Calculated properties

| Compound | Case | Method | Remark | Average atoms-in-molecules (AIM) charge per cation in cation layer 1 [e] | Average atoms-in-molecules (AIM) charge per cation in cation layer 2 [e] | Average atoms-in-molecules (AIM) charge per cation in cation layer 3 [e] | Average atoms-in-molecules (AIM) charge per cation in cation layer 4 [e] | Average atoms-in-molecules (AIM) charge per cation in cation layer 5 [e] | Average atoms-in-molecules (AIM) charge per cation in cation layer 6 [e] |
|---|---|---|---|---|---|---|---|---|---|
| tetragonal (P4mm) PbTiO3(001) sandwiched between short-circuited Rh(001) electrodes | 16 cation planes thick, TiO2 bottom and PbO top terminations, fcc Rh coherently strained to the film, atomically sharp monodomain model, upward polarization (toward the top interface), layer index counted from the interface P points away from | r²SCAN+rVV10 | not checked against measurements | 2.21 | 1.43 | 2.29 | 1.43 | 2.29 | 1.43 |
| a shorted capacitor of polar (Pca21) Hf0.5Zr0.5O2 (001) between W(110) electrodes | 8 cation planes thick, ordered alloy, bcc W strained to fit the film, abrupt single-domain model, polarization counted from cubic fluorite, polarized from bottom to top, with one added O atom between cation planes 2 and 3 from the bottom, one per 79 Å², neutral cell, planes counted from the interface that the polarization points away from | r²SCAN+rVV10 | not checked against measurements; the added atom left the layer that it was put in | 2.49 | 2.66 | 2.67 | 2.67 | 2.67 | 2.67 |
| short-circuited Ir/o-Hf0.5Zr0.5O2/Ir heterostructure (polar Pca2_1 phase, all layers (111)-oriented) | 6 cation planes thick, ordered alloy, fcc Ir strained to fit the film, abrupt single-domain model, polarization counted from cubic fluorite, with 1 O added for each outermost cation at its top interface, polarized away from the top interface, planes counted from the interface that the polarization points away from | r²SCAN+rVV10 | not checked against measurements | 2.66 | 2.67 | 2.67 | 2.67 | 2.67 | 2.57 |
| wurtzite-type Al0.67Sc0.33N(0001) capacitor with Ti-terminated TiN(111) electrodes at zero bias | 8 cation planes thick, ordered alloy with zigzag chains of the rarer cation, rock-salt TiN strained to fit the film, abrupt single-domain model, polarized from bottom to top, with one added H atom in the layer of cation plane 3 from the bottom, one per 55 Å², neutral cell, planes counted from the interface that the polarization points away from | r²SCAN+rVV10 | not checked against measurements; the electrode is strained by up to 5.6% | 2.13 | 2.23 | 2.23 | 2.22 | 2.22 | 2.22 |
| shorted capacitor of tetragonal (P4mm) PbZr0.5Ti0.5O3 (001) between Ru(0001) electrodes | 11 cation planes thick, ending in (Zr,Ti)O2, ordered alloy, hcp Ru strained to fit the film, abrupt single-domain model, planes counted from the interface that the polarization points away from | r²SCAN+rVV10 | not checked against measurements | 2.34 | 1.40 | 2.46 | 1.40 | 2.46 | 1.40 |
| ferroelectric o-phase (Pca21) ZrO2 (001) layer between two grounded Mo (110) contacts | 8 cation planes thick, bcc Mo strained to fit the film, abrupt single-domain model, polarization counted from cubic fluorite, polarized from bottom to top, with one O moved from the film's outermost layer into the electrode at the bottom interface, one per 80 Å², neutral cell, planes counted from the interface that the polarization points away from | r²SCAN+rVV10 | not checked against measurements | 2.42 | 2.68 | 2.68 | 2.68 | 2.68 | 2.68 |
| short-circuited Pt/o-Hf0.5Zr0.5O2/Pt heterostructure (polar Pca2_1 phase, all layers (111)-oriented) | 6 cation planes thick, ordered alloy, fcc Pt strained to fit the film, abrupt single-domain model, polarization counted from cubic fluorite, with La in place of all the outermost cations and 1/2 O removed for each outermost cation at its top interface, polarized away from the top interface, planes counted from the interface that the polarization points away from | r²SCAN+rVV10 | not checked against measurements | 2.01 | 2.67 | 2.67 | 2.67 | 2.67 | 2.59 |
| a shorted capacitor of polar (Pca21) Hf0.5Zr0.5O2 (001) between Ti-ended TiN(111) electrodes | 8 cation planes thick, ordered alloy, rock-salt TiN strained to fit the film, abrupt single-domain model, polarization counted from cubic fluorite, with Mo in place of the metal of the electrode's first plane at its top interface, polarized away from the top interface, planes counted from the interface that the polarization points away from | r²SCAN+rVV10 | not checked against measurements; the film became distorted at an interface | 2.38 | 2.67 | 2.67 | 2.67 | 2.67 | 2.64 |
| short-circuited stack of SrO-terminated SrRuO3(001) bottom electrode, tetragonal P4mm PbTiO3 (001) film and Ag(001) top electrode | 17 cation planes thick, ending in TiO2, cubic perovskite SrRuO3 and fcc Ag strained to fit the film, abrupt single-domain model, polarized away from the top interface, reached by spontaneous reversal from the opposite polarity, planes counted from the interface that the polarization points away from | r²SCAN+rVV10 | not checked against measurements; the top electrode is strained by up to 5.0% | 2.24 | 1.44 | 2.31 | 1.43 | 2.31 | 1.43 |